First-principles data

HSE06 predicts that Na6OTe2(10-10) [P-3m1] (t_film = 5.9 Å) has a computed energy gap of 1.53 eV.

HISS+SOC gives Al2InSb3(010) [Cc] (t_film = 6.7 Å) a computed energy gap of 0.80 eV.

HSE06 predicts that C5HfTi4(110) [I4/mmm] (t_film = 6.6 Å) has a computed energy gap of 0.00 eV.

PBEsol+DMFT predicts that Fe3Pt(0001) [P6_3/mmc] (t_film = 14.9 Å) has a computed energy gap of 0.00 eV.